First-principles data

With DFT (LDA), we obtain for MgZnCdSnSe4 [I-4] a formation energy per atom of -0.57 eV per atom.

Calculations on Cs2PtC2 [P-3m1] with DFT (r2SCAN) yield a formation energy per atom of -0.23 eV per atom.

With DFT (LDA), we obtain for ZrWO4 [Pc] (remark: doubtful: it includes the strain energy of another functional's geometry) a formation energy per atom of -2.89 eV per atom.

With DFT (LDA), we obtain for CsRbCaCl2Br2 [I4mm] (remark: doubtful: it includes the strain energy of another functional's geometry) a formation energy per atom of -2.29 eV per atom.